{"compound": "germanium diselenide (GeSe2)", "space_group": "P6_3/mmc", "method": "optB88-vdW", "remark": "doubtful: it includes the strain energy of another functional's geometry", "energy per atom referenced to the P41212 structure [meV/atom]": 223.0}